DFT results

stannite Cu2HgGeS4, +3.38% shear strain between [001] and [110]
functional: DFT-r2SCAN
theoretical E_g: 0.28 eV
experiment: unstrained Cu2HgGeS4 (high-temperature orthorhombic, Pmn21): band gap 1.6 eV

RbLiCdS2 [I-4m2]
functional: DD-PBE0
theoretical minimum vertical band gap: 3.479 eV